Computed values

When tetragonal BeSnPbSe3 in #107 is calculated with HSEsol (remark: doubtful: the gap is so narrow that the bands may be crossed or inverted), the calculated band gap is 0.06 eV.

We ran LAK on monoclinic Sr2Ge3O8 in #12 and found that its calculated band gap is 3.65 eV.

We ran MGGAC on rhombohedral HfAg2TeO6 in #146 and found that its calculated band gap is 1.46 eV.

When trigonal Mn6CAs2 in #162 (at 10 gigapascals) is calculated with hybrid DFT (HSE06), the calculated band gap is 0.00 eV.

When orthorhombic Sc2Ba2O5 in #55 (at 8 gigapascals) is calculated with RS-DDH, the calculated band gap is 4.84 eV.

We ran RS-DDH on CdSnGeO5 in C2/c and found that its calculated band gap is 4.03 eV.

We ran DFT-PBEsol on tetragonal Li2Co5Fe in #139 (under uniaxial strain of -2.4% in the [100] direction, other dimensions fixed) and found that its calculated band gap is 0.00 eV.

We ran hybrid DFT (HSE06) on tetragonal CrAgTeF2 in #123 (spin spiral with a rotation angle of 120°) and found that its calculated band gap is 0.00 eV.

When chalcopyrite copper gallium ditelluride (under uniaxial strain of +1% in the [110] direction, other dimensions fixed) is calculated with B1WC, the calculated band gap is 1.19 eV. Measurements on unstrained CuGaTe2 (chalcopyrite, I-42d) find a band gap of 1.23 eV.

We ran hybrid DFT (HSE06) on orthorhombic CoFeCrYC in #47 (-3% equibiaxial strain in (001)) and found that its calculated band gap is 0.00 eV.

When hexagonal germanium carbide in #194 (-2.4% strain applied along the [0001] axis) is calculated with evGW0@r2SCAN, the calculated band gap is 0.68 eV.

We ran DFT-PBEsol on orthorhombic potassium metaarsenate in #71 and found that its calculated band gap is 3.23 eV.